Simulation summary

Calculations on Ta$_2$NbMo$_2$C$_5$ (space group I4/mmm) (-2% isotropic strain within the (001) plane) with GGA-PBE yield a cell length a of 3.070 angstrom, a lattice constant c of 22.45 angstrom, a density of 11.09 g/cm³, a mean distance to the closest neighbouring atom of 2.172 angstrom, a d$_{min}$(Mo–first shell) of 2.171 angstrom and a longest Mo bond length in the first coordination shell of 2.263 angstrom.